{"formula": "amorphous In-Ga-Zn oxide (In:Ga:Zn = 2:3:1)", "case": "O atom (bonded to 2 In and 2 Ga; 3.99 Å from the defect) at an O vacancy (charge 0; the missing O was bonded to 2 In and 1 Ga; nearest metals In at 2.2 Å, In at 2.3 Å, Ga at 2.9 Å, In at 3.0 Å and Zn at 3.4 Å)", "xc": "LAK on r²SCAN geometries", "remark": "such values missed their lab check; a learned potential made the glass; it may ionize in a larger cell", "NQCC C_Q for ¹⁷O [MHz]": 2.43}
{"formula": "bare C54-TiSi2(001)", "case": "N atom (bonded to 2 C and Si, and to Ti of the surface) of intact adsorbed SiMe2(NMe2)2, coverage 0.64 per nm²", "xc": "PBEsol ΔSCF on r²SCAN+rVV10 geometries", "remark": "its lab check passed, but had no case like this; the thin slab distorts; the surface is metastable, as it has a lower form; the hole is probably overscreened in this small cell", "Fermi-referenced N 1s XPS binding energy calibrated to a single measured peak [eV]": 400.00}
{"formula": "gaseous CoCl2(NHMe2)", "case": "name: dichloro(dimethylamine)cobalt", "xc": "binary-encounter-Bethe (BEB) theory on Hartree-Fock orbitals with an ωB97M-V threshold", "remark": "not checked against measurements; Hartree-Fock's electronic state may differ from DFT's", "k_ion (Maxwellian electrons, k_BT = 2 eV) [m³/s]": 3.6e-16, "k_ion (Maxwellian electrons, k_BT = 3 eV) [m³/s]": 3.1e-15, "k_ion (Maxwellian electrons, k_BT = 5 eV) [m³/s]": 2.1e-14, "k_ion (Maxwellian electrons, k_BT = 10 eV) [m³/s]": 1.1e-13}
{"formula": "NbC", "sg": "Fm-3m", "case": "Cu on Nb's site", "xc": "DFT (r2SCAN)", "remark": "not checked against measurements", "solution energy of Cu relative to bulk Cu and bulk Nb [eV]": 4.37}
{"formula": "amorphous InGaZnO4 of low density (4.75 g/cm³)", "case": "Zn atom (bonded to 4 O at 1.89 to 2.08 Å), defect-free, quenched sample 3", "xc": "LAK on r²SCAN geometries", "remark": "such values missed their lab check; a learned potential made the glass; the sign means little, as η is near 1", "C_Q (e²qQ/h) of ⁶⁷Zn [MHz]": -21.6}
{"formula": "methylated amorphous SiO2 with 2.8 Si-CH3/nm² and 1.4 OH/nm² (model of SiOCH)", "case": "reaction O-H* + Ru(EtCp)2 → O-Ru(EtCp)* + EtCpH (Ru(EtCp)2 = bis(ethylcyclopentadienyl)ruthenium) at a full inhibitor layer of benzoic acid (bound by PhCOOH + OH* → C7H5O2* + H2O; 0.7 per nm²), 10 Pa gas pressure, 1.45 nm² cell", "xc": "transition-state theory on r²SCAN+rVV10", "remark": "not checked against measurements; an unconfirmed saddle; one patch of a glass that a learned potential made; the separated products may be too high; the slab may have a lower form; with estimated vibrations", "lg(r_net / s⁻¹) per site, competing pathways excluded, T = 150 °C": -24.2, "lg(r_net / s⁻¹) per site, competing pathways excluded, T = 250 °C": -18.7, "lg(r_net / s⁻¹) per site, competing pathways excluded, T = 350 °C": -15.1}
{"formula": "NEt3 adsorbed on amorphous Si3N4 with 4.3 NH2 and 4.3 NH per nm²", "case": "coverage 0.86 per nm², intact", "xc": "r²SCAN+rVV10", "remark": "not checked against measurements; one small patch, and a learned potential made the glass; the surface is metastable, as it has a lower form", "adsorption energy E_ads (negative = exothermic) [eV]": -0.68}
{"formula": "monoclinic HfO2", "sg": "P21/c", "case": "Br on O's site, on the O site with 3 Hf neighbours at a mean 2.08 Å, net spin 1 μB at charge +2 and 0 μB at charge +1", "xc": "HISS", "remark": "it has rearranged away from the named sites; one charge is never the lowest (negative U); such values missed their lab check", "full width at half maximum of the emission band at 0 K for electron capture at charge +2 [eV]": 0.55}
{"formula": "InP (F-43m) with Be on 3.12% of the In sites (6.1×10²⁰ cm⁻³)", "case": "periodic array of neutral dopants, at the undoped r2SCAN+rVV10 lattice, no spin-orbit coupling", "xc": "DFT (r2SCAN)", "remark": "not checked against measurements", "carrier group velocity at the Fermi surface divided by that of the pristine host band, corrected for the array's zone folding": 0.97, "band-unfolding weight on the Fermi surface [%]": 97, "relative Be weight in the band's Fermi-surface states [%]": 0.4, "fraction of the band on the replaced host atom prior to doping, at the Fermi surface [%]": 0.8}
{"formula": "an isolated pair of neutral N and Ru atoms", "case": "lowest electronic state found, relative to the separate atoms", "xc": "scalar-relativistic CCSD(T)", "remark": "not checked against measurements", "pair interaction energy at an interatomic distance of 1 Å [eV]": 27.46, "pair interaction energy at an interatomic distance of 1.1 Å [eV]": 12.30, "pair interaction energy at an interatomic distance of 1.2 Å [eV]": 3.664, "pair interaction energy at an interatomic distance of 1.3 Å [eV]": -1.160, "pair interaction energy at an interatomic distance of 1.4 Å [eV]": -3.649}
{"formula": "Y3Al5O12 garnet", "case": "carbon interstitial defect (C_{i})", "xc": "DD-RSH-CAM", "remark": "a lower state may be missing; the host's gap may be too wide; this method missed its lab check", "acceptor ionization energy (-1/0) [eV]": 5.60, "(-1/0) defect level below the bottom of the conduction band [eV]": 2.49, "(-2/-1) defect level above the top of the valence band [eV]": 6.08, "(-2/-1) defect level below the bottom of the conduction band [eV]": 2.01}
{"formula": "substitutional defect Hf_S in an unsupported 2H-WS2 sheet one monolayer thick", "xc": "r²SCAN+rVV10", "remark": "not checked against measurements", "formation energy when neutral (from hcp Hf and α-S) [eV]": 3.39}
{"formula": "Si-substituted anatase TiO2 (1 Si on Ti sites per 8 formula units)", "case": "(101) film at +2% biaxial strain, space group Cm, the ideal anatase cell's axes, single domain at 0 K and fixed strain", "xc": "DFT (PBEsol)", "remark": "the same calculation in r2SCAN+rVV10 missed its lab check; r2SCAN+rVV10 missed a lab check of how strain shifts anatase's soft mode", "change in out-of-plane polarization from 0 to 1 MV/cm, for the softer sign of the field [μC cm⁻²]": 3.20, "energy-storage density W at 1 MV/cm normal to the film in the softer sense [J/cm³]": 1.59}
{"formula": "TiN(111) with a full O layer on the sites of the next N layer and one third of the O terminated by H, versus amorphous SiO2 (4.1 OH/nm²)", "case": "initial uptake of MoCl5 after the inhibitor trimethoxy(propyl)silane (100 Pa; a full layer wherever it stays), precursor pressure at the surface 10 Pa", "xc": "transition-state theory on r²SCAN+rVV10 (no better than guessing on published processes)", "remark": "this method missed its lab check on sticking probabilities; first steps on ideal surfaces, not a film's selectivity; one patch of a glass that a learned potential made; the slab has a lower form; this approach missed its lab check on selectivity; uptake on SiO2 may be too low; uptake on oxidised TiN is rough", "base-10 logarithm of the oxidized-TiN-to-SiO2 uptake rate ratio at 250 °C": 1.0, "base-10 logarithm of the oxidized-TiN-to-SiO2 uptake rate ratio at 400 °C": 1.8, "base-10 logarithm of the oxidized-TiN-to-SiO2 uptake rate ratio at 550 °C": 2.2}
{"formula": "amorphous 1:3:2 indium-gallium-zinc oxide", "case": "O atom (bonded to 1 In, 1 Ga and 1 Zn; 3.08 Å from the defect) at an O vacancy holding one H (charge +1; as H on metal; the missing O was bonded to 1 In and 2 Ga; nearest metals Ga at 1.9 Å, Ga at 1.9 Å, In at 2.7 Å, Zn at 3.4 Å and In at 3.5 Å)", "xc": "DFT (r2SCAN)", "remark": "such values missed their lab check; a learned potential made the glass", "NQCC C_Q for ¹⁷O [MHz]": 4.52, "quadrupolar asymmetry": 0.69}
{"formula": "the gas-phase reaction NiF2 + SiH4 → NiHF + SiH3F", "xc": "PBE0-D3(BJ)", "modulus of the imaginary harmonic frequency of the transition structure [cm⁻¹]": 265, "R_TS(Si-H) for bond breaking [Å]": 1.743, "R_TS(Ni-F) for bond breaking [Å]": 1.902, "interatomic distance between nickel and hydrogen in the transition state, for the bond that forms [Å]": 1.615, "interatomic distance between fluorine and silicon in the transition state, for the bond that forms [Å]": 1.831}
{"formula": "amorphous HfO2 and amorphous SiO2 between TiN(001) electrodes with 1.7 more O per nm²", "case": "added N atom (bonded to 1 Ti at 1.89 Å and 2 Hf at 1.96 to 2.07 Å; 2.0 Å into the amorphous HfO2 from the electrode's outer plane) at N on O's site (2.0 Å into the amorphous HfO2 from the electrode's outer plane) in a stack", "xc": "LAK ΔSCF on r²SCAN geometries", "remark": "atoms' shifts narrowly missed their lab check; one small model of the interface", "XPS binding energy of N 1s with respect to the Fermi level, calibrated to a single experimental line [eV]": 395.68, "N 1s XPS chemical shift from the mean line of the electrode interior in the defect-free stack [eV]": -1.44}
{"formula": "zinc-blende GaAs", "sg": "F-43m", "case": "Cu on Ga's site, in its lowest form at each charge", "xc": "DD-r²SCAN", "minimum principal component of the elastic dipole tensor for q = 0 (positive = expansive) [eV]": -4.8, "intermediate principal elastic dipole component, charge 0 (sign convention: positive = expansive) [eV]": -3.9, "maximum eigenvalue of the elastic dipole tensor P_ij for q = 0 (positive = expansive) [eV]": 1.8}
{"formula": "antipolar orthorhombic (Pbca) HfO2 with Ce on 12.5% of the cation sites, with the dopants filling adjacent cation planes in turn, normal to the polar phase's c axis", "case": "stress-free, Hf28Ce4O64 cell", "xc": "DFT-LDA", "min(a_pc, b_pc, c_pc) [Å]": 5.013, "pseudocubic lattice parameter b_pc, with a_pc ≤ b_pc ≤ c_pc [Å]": 5.056, "longest pseudocubic axis [Å]": 5.209}
{"formula": "Pt3Sb", "sg": "I4/mmm", "case": "r2SCAN structure", "xc": "r²SCAN + Boltzmann transport with a constant mean free path", "remark": "not checked against measurements", "three-axis-averaged transverse orbital Δρ/ρ(0) at Bℓ = 100 T nm (ℓ the mean free path) [%]": 1.0, "three-axis-averaged transverse orbital Δρ/ρ(0) at Bℓ = 1000 T nm (ℓ the mean free path) [%]": 49, "longitudinal Lorentz-force magnetoresistance Δρ/ρ_0 (three-axis mean, B × mean free path = 100 T nm) [%]": 0.22, "longitudinal Lorentz-force magnetoresistance Δρ/ρ_0 (three-axis mean, B × mean free path = 1000 T nm) [%]": 6.0}
{"formula": "Si-I", "case": "sulfur-nickel pair (S_{Si}–Ni_{i}), total magnetic moment 1 μB for q = +1 and 0 μB for q = 0, metastable configuration at q = +1", "xc": "HISS", "remark": "it has rearranged away from the named sites", "generalised configuration coordinate offset ΔQ between the +1 and 0 charge states [amu^½ Å]": 2.79, "largest single-atom relaxation between charge states +1 and 0 [Å]": 0.28}
{"formula": "A15 Nb3Sb", "case": "r2SCAN-optimized geometry", "xc": "PBEsol + Boltzmann transport with a constant mean free path", "remark": "the same calculation in r2SCAN missed its lab check; the mean Hall coefficient's sign depends on the scattering that is assumed", "normal Hall coefficient at 295 K (low field, negative for n-type conduction) [×10⁻¹⁰ m³/C]": 4.21}
{"formula": "AlSb", "sg": "F-43m", "case": "Sn on Al's site", "xc": "DD-RSH-CAM", "remark": "a lower state may be missing; a charge may not be stable; this method missed its lab check on levels", "300 K emission peak width (FWHM) for capture of a VBM hole by the 0 charge state [eV]": 0.21}
{"formula": "silicon at the Σ17 (530)[001] symmetric tilt boundary of bcc Mo", "case": "solute concentration at the boundary of 1 atom/0.87 nm²", "xc": "RPBE", "remark": "the same calculation in r2SCAN missed its lab check", "lowest segregation energy, referenced to a substitutional site in bulk Mo (negative values favour segregation) [eV]": -0.57}